First-principles data

gaseous Ni(OH)(acac), name: (acetylacetonato)(hydroxo)nickel; B2GP-PLYP-D3(BJ)//ωB97X-D3(BJ) (remark: not checked against measurements; spin-contaminated); AEA 1.00 eV; vertical detachment energy of the anion 1.34 eV
gaseous AlMe(CH2tBu), name: methyl(neopentyl)aluminium; ωB97M-V//ωB97X-D3(BJ) (remark: not checked against measurements); AEA 1.03 eV